Within r2SCAN, a sulfur atom occupying an oxygen lattice site (S$_{O}$) in baddeleyite-type hafnium(IV) oxide (charge state +2, at the O site coordinated by 3 Hf at 2.04–2.14 Å) is found to have a Bader charge of O (one atom 2.9 Å from the defect's centre) of -1.35 e, a Bader charge of O (one atom 3.0 Å from the defect's centre) of -1.35 e, a Bader charge of Hf (one atom 3.2 Å from the defect's centre) of 2.63 e, a Bader charge of O (one atom 3.3 Å from the defect's centre) of -1.34 e, a Bader charge of O (mean over 2 atoms 3.4 Å from the defect's centre) of -1.29 e and a Bader charge of O (one atom 3.8 Å from the defect's centre) of -1.34 e. Within ωB97M-V//ωB97X-D3(BJ), the gas-phase dissociative electron attachment e⁻ + AlH2Br → AlH2 + Br⁻ (remark: not checked against measurements) is found to have a thermochemical threshold energy at 0 K of 1.20 eV. Within HSE06 on r2SCAN+rVV10 geometries, a freestanding (110)-oriented ZrO$_{2}$ thin film 3 cation layers thick, cut from the ferroelectric orthorhombic Pca2_1 phase (polar along c, both faces bare) (remark: not checked against measurements) is found to have an energy of the crystal that it was cut from relative to the bulk monoclinic (P21/c) phase of 62.7 meV per cation. The reaction Si-H* + ZrCl4 → Si-ZrCl3* + HCl (ligand exchange on a hydrogen-ended surface) on H-passivated Si(100)-(2×1), each dimer atom bonded to one H (periodic surface cell, 1.18 nm²) was studied in r2SCAN+rVV10 (remark: not checked against measurements), where its adsorption energy before reaction (negative if bound) equals -0.47 eV, its reaction energy (from the separated reactants to the separated products) equals 1.39 eV, its reaction energy (from the separated reactants to the adsorbed products, before desorption) equals 0.98 eV and its desorption energy of the gaseous product equals 0.42 eV. H* + BI* → B* + HI* on Mo(110) was studied in rev-vdW-DF2 (remark: not checked against measurements), where its reaction energy (each species adsorbed separately) equals 1.46 eV. dissociative ionization of gaseous SeH(SH) to SeH⁺ + SH + 2e⁻ by electron impact was studied in PBE0-D3(BJ)//ωB97X-D3(BJ) (remark: not checked against measurements), where its thermochemical threshold energy at 0 K equals 12.18 eV. Within r2SCAN on PBEsol geometries, B atoms randomly occupying interstitial sites in Ta (elemental tantalum) (Im$\bar{3}$m) (defect-to-lattice-site ratio 3.0:100) is found to have a density of states at the Fermi level of 1.1 states/(eV atom). Within r2SCAN, Cl solute at the Σ3 (112)[1$\bar{1}$0] STGB in fcc Cu (solute replacing Cu at 2.5 Å from the GB plane, coverage of 1 atom per 0.63 nm²) (remark: this method missed its lab check) is found to have a segregation energy from a substitutional site in bulk Cu (negative if bound) of -0.42 eV. Iron in an interstitial position (Fe$_{i}$) in c-diindium trioxide (q = +2, spin state 2S = 4) was studied in r2SCAN (remark: rough, as an atom is too loosely held to be harmonic), where its on-site force constant of Fe (softest direction) equals 11.9 eV/Å², its on-site force constant of Fe (intermediate direction) equals 15.2 eV/Å² and its on-site force constant of Fe (stiffest direction) equals 15.2 eV/Å². the reaction Al(CH3)ClF* → Al(CH3)Cl* + F* on Al-terminated Al3Ta(110) was studied in optB88-vdW//rev-vdW-DF2 (remark: the same calculation in rev-vdW-DF2 missed its lab check; the top lies below the separated reactants or products), where its activation barrier from the adsorbed reactant equals 0.61 eV and its energy of the transition state relative to the gas-phase reactant equals -1.44 eV. Within LAK on r2SCAN geometries, an O atom (neighbours Ga at 1.87 Å (which has 4 O), Zn at 1.94 Å (3 O), In at 2.11 Å (4 O); 2.48 Å from the defect) at an O vacancy holding one H (charge 0; as H on metal; the missing O was bonded to 2 In and 2 Zn; nearest metals Zn at 1.7 Å, Zn at 1.7 Å, In at 2.7 Å, Ga at 3.0 Å and In at 3.2 Å) in amorphous InGaZnO4 (cooled at 270 K/ps) (remark: not checked against measurements; a learned potential made the glass; the structure isn't a minimum in HSE06; it may ionize in a larger cell; this form is never the stable one in HSE06) is found to have an isotropic ¹⁷O hyperfine coupling of -52.1 MHz, a principal ¹⁷O hyperfine value (smallest in size) of -40.4 MHz, a principal ¹⁷O hyperfine value (middle in size) of -40.6 MHz and a principal ¹⁷O hyperfine value (largest in size) of -75.4 MHz. nitrogen adatom layer on the aluminum-terminated (001) surface of θ-CuAl$_{2}$ (cell cross-section 1.46 nm^2) was studied in rev-vdW-DF2 (remark: the surface itself rearranges), where its work function (10.9 per nm²) equals 3.91 eV, its mean Bader charge per adsorbate (10.9 per nm²) equals -2.26 e, its work function (13.7 per nm²) equals 4.19 eV and its mean Bader charge per adsorbate (13.7 per nm²) equals -2.26 e. Within r2SCAN, an O atom (bonded to 3 Ga; 1.67 Å from the defect) at interstitial H (charge -1; as a hydroxyl; nearest metals Ga at 2.4 Å, Ga at 2.7 Å, Ga at 2.8 Å, Ga at 2.9 Å and Ga at 3.1 Å) in amorphous form of Ga$_{2}$O$_{3}$ (remark: such values missed their lab check; a learned potential made the glass; metals trap two of the electrons, and in HSE06 such forms are almost never as stable as charge +1) is found to have a quadrupole coupling C_Q of ¹⁷O of 4.58 MHz and a field-gradient asymmetry η of 0.72. Within LC-ωPBE-D3(BJ)/SMD//B3LYP-D4 with no outer waters and a literature proton hydration energy, the acid dissociation [TaF$_{2}$(OH)$_{3}$(H$_{2}$O)] ⇌ [TaF$_{2}$(OH)$_{4}$]⁻ + H⁺ in water (remark: the same calculation in ωB97M-V/SMD missed its lab check; the method's mean absolute error on like measurements is 4.1 log units) is found to have a pKa at 25 °C of 4.5. the aqueous equilibrium [Ta(C3H2O4)(OH)3(H2O)] + C3H4O4 ⇌ [Ta(C3H2O4)(C3H3O4)(OH)2(H2O)] + H2O (ligand, in any protonation state: malonate) was studied in LC-ωPBE-D3(BJ)/SMD//B3LYP-D4 with no outer waters (remark: not checked against measurements, and ωB97M-V/SMD's mean absolute error on binding constants is 8.1 log units), where its log10 of the equilibrium constant at 25 °C equals -3.3. the reactant complex of the gas-phase reaction HfCp2Cl2 + Si(NH2)4 → Hf(NHSi(NH2)3)CpCl2 + CpH (singlet; second reactant: a molecular model of an amino group; surface modeled: silicon nitride) was studied in ωB97M-V//ωB97X-D3(BJ) (remark: not checked against measurements), where its enthalpy at 298 K relative to the separated reactants equals -32.0 kJ/mol. Within LDA, Ce-doped Pca21 ZrO$_{2}$, 12.5% of cation sites, with (100)-layered dopants occupying adjacent cation planes in sequence (zero stress, Zr$_{28}$Ce$_{4}$O$_{64}$ supercell, homogeneous switching with the polar and spacer layers exchanging roles) (remark: the same calculation in r2SCAN+rVV10 missed its lab check; real films switch at far lower fields) is found to have an intrinsic coercive field from the path's steepest slope (forward) of 7.8 MV/cm and an intrinsic coercive field from the path's steepest slope (backward) of 7.9 MV/cm. PO(OH)⁻ formation through loss of neutral OH in DEA to gaseous PO(OH)$_{2}$ was studied in r2SCAN-D4//ωB97X-D3(BJ) (remark: not checked against measurements), where its thermochemical threshold energy at 0 K equals 2.13 eV. Within r2SCAN-D4//PBE0-D3(BJ), the gas-phase reaction [Ge(NEtMe)2]2 → 2 Ge(NEtMe)2 (remark: not checked against measurements) is found to have a dissociation enthalpy at 298 K of 67.1 kJ/mol. the gas-phase dissociative ionization e⁻ + GeMe3(CH2Ph) → GeMe3⁺ + CH2Ph + 2 e⁻ was studied in B2GP-PLYP-D3(BJ)//ωB97X-D3(BJ) (remark: not checked against measurements; spin-contaminated), where its thermochemical threshold energy at 0 K equals 9.40 eV. Within r2SCAN+rVV10, bis(cyclopentadienyl)dihydridomolybdenum adsorbed on a full inhibitor layer of aniline (bound by aniline + OH* → C6H6N* + H2O; 4.5 per nm²), less one molecule per cell, on amorphous Al$_{2}$O$_{3}$ with 7.2 OH per 100 Å² of surface (simulation cell cross-section 1.11 nm²) (remark: not checked against measurements; one patch of a glass that a learned potential made; the slab has a lower form) is found to have a molecular adsorption energy (negative if bound) of -0.68 eV. a three-Ga-backed N dangling-bond trap near Si3N4 on polar-face GaN (1.0 Å into the GaN from interface 2, the N face, (000-1), of GaN against Si3N4) was studied in r2SCAN (remark: one site in one model; shallow levels aren't counted; the defect moves or rebonds away from this site; a nearby site is lower; a lower state of another sort isn't counted), where its stable charge with the Fermi level at the VBM of GaN equals 0.00 e and its stable charge with the Fermi level at the CBM of GaN equals -1 e. the Co-decorated Σ7(321)/[$\bar{1}$11] STGB in fcc-Rh (substitutional at Rh site, 3.7 solute atoms/nm²) was studied in r2SCAN, where its shortest Co-Rh distance equals 2.40 Å, its Bader charge of the Co solute equals 0.40 e, its expansion normal to the boundary, relative to the clean one equals -0.11 Å and its magnetic moment of the Co solute equals 2.08 μB. the aqueous cleavage of the Sn-O bond of Sn(CH3)(OH)2-OSn(OH)2CH3 (a cluster model of a tin-oxo resist) by H2PO4⁻ (3 extra explicit H2O, [etchant] = 1 M, incoming ligand coordinates to the metal first) was studied in ωB97M-V/SMD//B3LYP-D4 (remark: this method missed its lab check; the metal has fewer neighbors than in many solids, so may react far more easily than its film; the metal may hold too few waters; ωB97M-V's barriers on metals are below measured ones; forms with a further bridge, which can be much lower, were left out), where its Gibbs energy barrier at 25 °C (largest rise from the reactants or any minimum reached first) equals 38.7 kJ/mol and its log10 of the Eyring rate per bond in s⁻¹ (25 °C, 1 mol/L of etchant) equals 6.0. Within rev-vdW-DF2, the reaction RuCp2* + O* → Ru(cyclo[CCHCHCHCH])(Cp)* + OH* on Ru(10-15) (remark: this method missed its lab check; a lower minimum lies just before the saddle) is found to have an activation barrier from the separately adsorbed reactants of 1.07 eV. Within ωB97M-V//ωB97X-D3(BJ), the gas-phase dissociation NClBr⁻ (in loosely held pieces) → NBr⁻ (as loosely held pieces) + Cl (remark: not checked against measurements) is found to have a dissociation energy at 0 K of 3.12 eV. Within PBEsol, Pt_3 on clean tetragonal W$_{2}$N(001) (β-Mo$_{2}$N structure) (remark: the surface is metastable, as it has a lower form; the same calculation in r2SCAN+rVV10 missed its lab check; reactions weren't searched for, so a lower one may exist) is found to have an energy of a form that breaks surface bonds, relative to the lowest intact form of -1.02 eV. the gas-phase dissociation PCl2(NEtMe)⁻ → PCl(NEtMe)⁻ + Cl was studied in ωB97M-V//ωB97X-D3(BJ) (remark: not checked against measurements), where its dissociation energy at 0 K equals 3.05 eV. Within r2SCAN, wurtzite Ga0.75Sc0.25N with Al on 8.33% of the cation sites (stress-free, one quasi-random Ga32Sc12Al4N48 cell) (remark: not checked against measurements) is found to have an electromechanical coupling kt² of 7.2 %. an R-type WS$_{2}$ homobilayer with AbA BcB stacking (under 4 GPa of vertical compressive stress, atomic planes lettered upward, capitals mark anions) was studied in optB86b-vdW (remark: not checked against measurements), where its valence band maximum relative to the vacuum above equals -5.320 eV and its conduction band minimum relative to the vacuum above equals -4.149 eV. Within DD-RSH-CAM, an aluminum atom occupying a zirconium lattice site (Al$_{Zr}$) in Pb$_{2}$ZrTiO$_{6}$ (lead zirconate titanate 50/50) (R3m) (remark: a further charge may be stable; this method missed its lab check) is found to have a highest stable charge of 2 e and a lowest stable charge of -1 e. Within BEEF-vdW on rev-vdW-DF2 geometries, an ordered monolayer of the carboxylic acid C19H38O2 (R-COOH → RCOO* + H*, R = octadecyl, H* on a surface anion) on clean (101) facet of anatase-phase TiO$_{2}$ (grafting density 2.58 molecules/nm², 1 per simulation cell) (remark: not checked against measurements) is found to have a reaction energy per molecule (from the uncoated surface and the gas, negative if favourable) of -2.11 eV.